Within DFT (LDA), NSe [C2/c] (at 2 GPa) is found to have a computed direct gap Eg,dir of 1.499 eV.
Within hybrid DFT (HSE06), SrHN [No. 107] is found to have a computed direct gap Eg,dir of 3.045 eV.